Computed values

Crystal	Case	Method	Remark	Result
amorphous InGaZnO4 with 6.9 OH per nm²	reaction [C4H9S]* + HfCl4 → Cl* + [C4H9S]HfCl3 at a full inhibitor layer of butanethiol (bound by BuSH + OH* → C4H9S* + H2O; 5.2 per nm²), less one molecule per cell,, 1.16 nm² cell	optB88-vdW//r²SCAN+rVV10	not checked against measurements; in the adsorbed product the ligand only bridges to the surface; one patch of a glass that a learned potential made; the slab has a lower form	adsorbed-product state energy with respect to the isolated reactants -0.80 eV
the reaction NH3* → NH2* + H* on Ru(0001)	-	RPBE//rev-vdW-DF2	not checked against measurements	reaction energy with each species adsorbed separately -0.01 eV
pristine Mo(110)	reaction MoCp2H2 → MoH(C5H5)2* + H* (MoCp2H2 = bis(cyclopentadienyl)dihydridomolybdenum) at a full inhibitor layer of bis(dimethylamino)dimethylsilane (bound by SiMe2(NMe2)2 → SiC6H17N2* + ½ H2; 2.0 per nm²), 1.54 nm² cell	optB88-vdW//r²SCAN+rVV10	not checked against measurements; other bonds change too; the inhibitors move aside, over an unknown barrier	adsorbed-product state energy with respect to the isolated reactants -1.31 eV
the reaction SiF2I2* → SiFI2* + F* on Co/Si-terminated CoSi(100)	-	optB88-vdW//rev-vdW-DF2	not checked against measurements	reaction energy with each species adsorbed separately -1.05 eV
otherwise hydrogen-terminated Si(001)-2×1 surface	reaction SnH3* + H* → SnH2* + H2(g) (elimination from an adsorbed fragment; the group's H leaves with the other site's H) at the two atoms of one dimer (Ge-SnH3 and Ge-H), 2.36 nm² cell	HSE06-D3(BJ)//r²SCAN+rVV10	not checked against measurements	reaction energy (to the separated products, at the best site found) 0.94 eV
reaction HCl* → Cl* + H* on Si-terminated C54-TiSi2(111) precovered with 7.3 Cl per nm²	1.36 nm² cell	r²SCAN+rVV10//rev-vdW-DF2	not checked against measurements; the surface itself rearranges; the layer rearranges into a lower form than its reference; an adsorbed state may be short-lived; the layer has a lower arrangement that the search missed; may include a further rebuilding of the surface	reaction energy with each species adsorbed separately -1.17 eV
pristine W(110)	reaction [S]* + Mo(C6H6)2 → [S]Mo(C6H6)* + C6H6 at a full inhibitor layer of butanethiol (bound by BuSH → C4H9* + S* + ½ H2; 2.7 per nm²), 1.48 nm² cell	optB88-vdW//r²SCAN+rVV10	not checked against measurements; a structure isn't fully relaxed	reaction energy including product desorption, relative to the separated reactants 1.15 eV
amorphous SiN:H network in which H makes up 20% of the atoms (Si44N62H26 cell)	reaction Si-N + HF → Si-F + H-N of one molecule with one Si-N bond, mean over 3 typical bonds	PBE0-D3(BJ) on r²SCAN+rVV10 geometries	the same calculation in r2SCAN+rVV10 missed its lab check on reaction energies; the glass is a bond-switching model; many such bonds gave no path; at some sites the attacked bond doesn't fully break	reaction energy relative to the gas-phase molecule and the pristine glass (negative = exothermic) 0.44 eV
the reaction CH3C(CH3)CH3* → CH3C(CH2)CH3* + H* on Mo/N-terminated β-Mo2N(001)	-	r²SCAN+rVV10//rev-vdW-DF2	not checked against measurements	reaction energy with each species adsorbed separately -0.35 eV
reaction Co(acac)* → Co* + acac* on Al/Co-terminated CoAl(110)	acac: acetylacetonate	rev-vdW-DF2	this method puts whole depositions too far uphill; the program warned about an electronic state	reaction energy with each species adsorbed separately 0.01 eV
CHC(ads) → CH(ads) + C(ads) on mixed-terminated (Hf/N) HfN(100)	-	RPBE//rev-vdW-DF2	not checked against measurements; the program warned about an electronic state	reaction energy with each species adsorbed separately 1.93 eV
Si(100)-(2×1), with one H on each dimer atom	etch step (*Ge)2(*GeH)SiH + H(g) → (*Ge)2SiH2 + *GeH• (H• breaking the Si-Ge dimer bond, from the Si side; Ge in place of three of the site's Si neighbours), 1.18 nm² cell	HSE06-D3(BJ)//r²SCAN+rVV10 with a CCSD(T) cluster correction	not checked against measurements	E(product) − E(separated reactants) -1.41 eV
amorphous Al2O3 with 7.2 OH per nm²	reaction InCp → In* + C5H5* (InCp = (cyclopentadienyl)indium), 1.11 nm² cell	optB88-vdW//r²SCAN+rVV10	not checked against measurements; one patch of a glass that a learned potential made; other bonds change too; the slab has a lower form	adsorbed-product state energy with respect to the isolated reactants -0.08 eV
SiBr3Cl* → SiBr2Cl* + Br* on the Si-terminated tetragonal WSi2(112) surface	-	RPBE//rev-vdW-DF2	not checked against measurements	reaction energy with each species adsorbed separately -1.57 eV
the reaction Ni(CH2CHCH2)(Cp)* + H* → Ni(CH2CHCH2)* + CpH* on Ni/Si-terminated NiSi(111)	-	optB88-vdW//rev-vdW-DF2	this method puts whole depositions too far uphill	reaction energy with each species adsorbed separately -1.82 eV
reaction Co(tmeda)Cl2* + SiH3* → Co(tmeda)Cl* + SiH3Cl* on Si-terminated CoSi2(111)	tmeda: tetramethylethylenediamine	r²SCAN+rVV10//rev-vdW-DF2	this method puts whole depositions too far uphill	reaction energy with each species adsorbed separately 0.51 eV